Computed values

normal Si-Si bond close to the SiO$_{2}$/Si$_{0.25}$Ge$_{0.75}$(001) interface, with the Si$_{0.25}$Ge$_{0.75}$ relaxed, 0.7 Å into the Si0.25Ge0.75 from interface 2, total charge 0, reaction: Si-Si + H2O → Si-OH + H-Si; r2SCAN (remark: one path at one site in one model; the bonds that change differ from those named; not checked against measurements); transition-state energy, E$_{TS}$, with the bare neutral site and H$_{2}$O in the gas phase as the energy zero 1.75 eV; final-state energy, E$_{FS}$, with the bare neutral site and H$_{2}$O in the gas phase as the energy zero 0.21 eV